Calculated properties

PBEsol run on BaInP in Pnma, (100) surface, 3.8 Å film finished: γ_surf = 0.59 J/m²
SOGGA11 run on Sc3ZnO in P63/m finished: density of electronic states g(E) within roughly 0.4 eV on either side of the Fermi level = 0.821 states/eV per atom
HSE06 run on tetragonal In4AlP4Sb in I-4m2, (100)-oriented surface, slab thickness = 4.2 Å finished: VBM depth below vacuum = 4.92 eV
r2SCAN+SOC run on orthorhombic Ta3Mo in Immm, (010)-oriented surface, slab thickness = 4.6 Å finished: density of electronic states g(E) within roughly 0.2 eV on either side of the Fermi level = 1.244 states/eV per atom